Calculated properties

Crystal & Symmetry & Case & Method & Remark & Average electron effective mass [m₀] \\
\hline
tetragonal PbSi$_{4}$C$_{5}$ & I$\bar{4}$m2 & - & PBEsol & - & 0.32 \\
MgCdZn2Se4 & Pmm2 & - & PBEsol & - & 0.11 \\
tetragonal KLiO & P4/nmm & - & mBJ & - & 0.63 \\
SnPbSi2O8 & Cmmm & - & LDA & - & 0.24 \\
tetragonal ordered Mg$_{0.5}$Zn$_{0.5}$SnAs$_{2}$ & I$\bar{4}$ & - & r²SCAN+SOC & - & 0.05 \\
orthorhombic Cd$_{2}$AlNO$_{2}$ & Cmc2$_{1}$ & - & r²SCAN+D3(BJ) & - & 0.26 \\
monoclinic ordered Sr$_{0.5}$Ca$_{0.5}$SnTe$_{2}$ & P2/m & - & vdW-DF2 & - & 0.20 \\
monoclinic HfSiGe$_{2}$O$_{8}$ & P2/m & - & HLE16 & - & 0.47 \\
tetragonal LiBeP & P4/nmm & +0.75% axial strain in the [001] direction & PBEsol+D3(BJ) & - & 0.31 \\
tetragonal ordered In$_{0.8}$Al$_{0.2}$P & I$\bar{4}$ & - & r2SCAN & - & 0.11 \\
trigonal ordered Hg$_{0.25}$Mg$_{0.75}$S$_{0.25}$Te$_{0.75}$ & P3m1 & - & r2SCAN & - & 0.14 \\
triclinic LaLu$_{5}$WO$_{12}$ & P1 & - & r2SCAN & doubtful & 3.49 \\
TlAsTe2 & R3m & - & r2SCAN & - & 0.19 \\
cubic Rb$_{3}$AlH$_{6}$ & Fm$\bar{3}$m & - & r2SCAN & - & 0.38 \\
monoclinic CaSiGeO$_{5}$ & C2/c & - & r2SCAN & - & 0.47 \\
trigonal ordered Cd$_{0.5}$Mg$_{0.5}$Se$_{0.25}$Te$_{0.75}$ & P3m1 & - & PBEsol & - & 0.11 \\